DFT results

Task: estimate the G₀W₀@r2SCAN (with r2SCAN's spin-orbit coupling added) result for HgMg2Te3 (#9).
Answer: calculated spin-orbit-corrected G0W0 minimum direct gap 2.26 eV and calculated G0W0+SOC direct–fundamental gap difference 0.00 eV

Task: estimate the G₀W₀@r2SCAN (with r2SCAN's spin-orbit coupling added) result for BaAg2SiS4 (I222).
Answer: calculated spin-orbit-corrected G0W0 minimum direct gap 2.59 eV and calculated G0W0+SOC direct–fundamental gap difference 0.47 eV